{"compound": "otherwise clean Si(001)-(2×1) with one subsurface Ge atom directly below the reaction site", "system": "reaction BH2* → BH* + H* (decomposition of an adsorbed fragment; the group's H moves to a surface Si atom that is three or more bonds from its site, and its B atom bonds to a surface Si atom that is two bonds from its site) at the two atoms of one dimer (Si-BH2 and Si-H), 2.36 nm² cell", "method": "rev-vdW-DF2//r2SCAN+rVV10", "remark": "not checked against measurements; the surface rearranged as it relaxed", "ΔE to the best-site product found [eV]": -0.65}
{"compound": "dissociation of SiI₃OC(CH₃)(CHC(CH₃)(O))* into acac* and SiI₃* on Ru/Si-terminated RuSi(110) (CsCl structure)", "system": "acac: acetylacetonate", "method": "rev-vdW-DF2", "remark": "not checked against measurements; a lower, chelated state may have been missed", "ΔE of reaction with adsorbates at infinite separation [eV]": -1.11}
{"compound": "the reaction Ti(CH3CH(CH3)O)2(NH2)* → Ti(CH3CH(CH3)O)(NH2)* + CH3CH(CH3)O* on N/Ti-terminated TiN(100)", "method": "rev-vdW-DF2", "remark": "this method puts whole depositions too far uphill", "ΔE of reaction with adsorbates at infinite separation [eV]": 0.92}
{"compound": "the reaction CH3CH(CH3)CH(CH3)CH3* → CH3CH(CH3)C(CH3)CH3* + H* on Ru(0001)", "method": "RPBE//rev-vdW-DF2", "remark": "not checked against measurements", "ΔE of reaction with adsorbates at infinite separation [eV]": 0.73}
{"compound": "dimerized Si(100)-(2×1) surface saturated with one H atom per dimer atom", "system": "reaction SiH4 → SiH3* + H* (opening one of the surface's Si-Si bonds), 1.18 nm² cell", "method": "optB88-vdW//r2SCAN+rVV10", "remark": "not checked against measurements", "energy change of reaction from isolated reactants to adsorbed products [eV]": -0.30}
{"compound": "the reaction Al(N(CH3)2)Br* → AlBr* + N(CH3)2* on Al-terminated Al3Ti(110)", "method": "rev-vdW-DF2", "remark": "this method puts whole depositions too far uphill", "ΔE of reaction with adsorbates at infinite separation [eV]": 0.45}
{"compound": "step in which adsorbed MoF₆ and adsorbed SiI₃ react to give adsorbed MoF₅ and adsorbed SiFI₃ on Si-terminated tetragonal MoSi₂(112)", "method": "rev-vdW-DF2", "remark": "this method puts whole depositions too far uphill; an adsorbate has partly split", "ΔE of reaction with adsorbates at infinite separation [eV]": -0.91}
{"compound": "amorphous organosilica (SiCOH) with a quarter of its siloxane linkages replaced by Si-CH₂-Si (represented by Si₃₂C₁₆O₄₈H₃₂)", "system": "reaction Si-O + HF → Si-F + H-O of one molecule with one Si-O bond, at one 1.62 Å bond picked as typical, with the attacked Si bonded to 4 O, and the leaving O to 2 Si at an angle of 144° to the bond", "method": "r2SCAN on r2SCAN+rVV10 geometries", "remark": "the same calculation in r2SCAN+rVV10 missed its lab check on reaction energies; the glass is a bond-switching model", "reaction energy relative to the gas-phase molecule and the pristine glass (negative = exothermic) [eV]": 0.31}
{"compound": "reaction Co(tmeda)Cl2* + Al(N(CH3)2)2* → Co(tmeda)Cl* + Al(N(CH3)2)2Cl* on Al/Co-terminated CoAl(110)", "system": "tmeda: tetramethylethylenediamine", "method": "r2SCAN+rVV10//rev-vdW-DF2", "remark": "this method puts whole depositions too far uphill; the energy of spin polarization is rev-vdW-DF2's; the slab's lower magnetic state isn't used", "ΔE of reaction with adsorbates at infinite separation [eV]": -1.06}
{"compound": "reaction CpH* → (Cp)* + H* on Si-terminated MnP-type RhSi(011) (axes b < a < c)", "method": "rev-vdW-DF2", "remark": "not checked against measurements", "ΔE of reaction with adsorbates at infinite separation [eV]": 0.48}
{"compound": "CH₂C(O)CHCCH* → CH₂C(O)CHC* + CH* on Mo(110)", "method": "optB88-vdW//rev-vdW-DF2", "remark": "not checked against measurements", "ΔE of reaction with adsorbates at infinite separation [eV]": -0.26}
{"compound": "*SiBr₃CH₃ → *SiBr₃ + *CH₃ on the Si-terminated (101̄2) facet of TaSi₂", "method": "RPBE//rev-vdW-DF2", "remark": "not checked against measurements", "ΔE of reaction with adsorbates at infinite separation [eV]": -0.11}
{"compound": "Al(CH₃)ClF(ads) → AlClF(ads) + CH₃(ads) on mixed-terminated (Al/Rh) RhAl(110)", "method": "rev-vdW-DF2", "remark": "this method puts whole depositions too far uphill", "ΔE of reaction with adsorbates at infinite separation [eV]": 0.08}
{"compound": "Rh(111) with its terrace covered by 4.0 F per nm²", "system": "etch step *RhF2 + *F → RhF3(g) (the Rh is an adatom, and takes F from the terrace), 0.99 nm² cell", "method": "r2SCAN+rVV10", "remark": "not checked against measurements; its electronic state is in doubt; r2SCAN+rVV10's magnetism here may be an artefact", "reaction energy to the adsorbed products, before desorption [eV]": 0.27, "energy change to the adsorbed product in its lowest-energy binding mode found [eV]": 0.08}
{"compound": "methylated a-SiO₂ representing SiOCH, with surface densities of 2.8 nm⁻² for Si-CH₃ and 1.4 nm⁻² for OH", "system": "reaction O-H* + MoOCl4 → O-MoOCl3* + HCl, 1.45 nm² cell", "method": "ωB97M-V//r2SCAN+rVV10", "remark": "not checked against measurements; one patch of a glass that a learned potential made; the slab may have a lower form", "energy change of reaction from isolated reactants to adsorbed products [eV]": -0.61, "reaction energy including product desorption, relative to the separated reactants [eV]": -0.36, "desorption energy E_des of the gas-phase product [eV]": 0.25}
{"compound": "amorphous Si₃N₄ with 4.3×10¹⁴ cm⁻² NH₂ and 4.3×10¹⁴ cm⁻² NH", "system": "reaction N-H* + RuCp2 → N-Ru(C5H5)* + CpH (RuCp2 = bis(cyclopentadienyl)ruthenium), 1.16 nm² cell", "method": "HSE06-D3(BJ)//r2SCAN+rVV10", "remark": "not checked against measurements; its edge-sharing tetrahedra may be unusually reactive; one patch of a glass that a learned potential made; the slab has a lower form", "energy change of reaction from isolated reactants to adsorbed products [eV]": 1.11, "reaction energy including product desorption, relative to the separated reactants [eV]": 1.93, "desorption energy E_des of the gas-phase product [eV]": 0.82}